At the DFT (PBEsol) level, cubic double perovskite lead scandium niobate shows an electron effective mass of 0.27 m₀.
According to r2SCAN+SOC, orthorhombic ScZr2Au3Al3 (space group Amm2) (remark: doubtful: it includes the strain energy of another functional's geometry) has a formation enthalpy of -0.80 eV atom⁻¹.
According to PET-OMat-S (machine-learned potential), Rh3Ni3Cu2Al8 (space group P4/mmm) has a bulk elastic modulus of 157 GPa.
At the r2SCAN meta-GGA level, tetragonal U3Si2C2 (space group I4/mmm) (remark: doubtful) shows a formation enthalpy of -0.39 eV atom⁻¹.
At the MGGAC level, monoclinic aluminum arsenate (space group C2) shows a theoretical VBM–CBM gap of 2.70 eV.
At the r2SCAN meta-GGA level, monoclinic CoPtNi4Al8 (space group P2/m) shows a formation enthalpy of -0.68 eV atom⁻¹.
At the PET-OMat-S (machine-learned potential) level, tetragonal La2Cr2CSi2 (space group I4/mmm) shows a lowest ω_opt(Γ) (< 0 if imaginary) of 110.4 cm-1.
At the SG4 level, orthorhombic Lu2Sc6SbAs7 (space group Imm2) (ε_[010] = +1%, uniaxial) shows a cell volume per atom of 21.1 Å³/atom.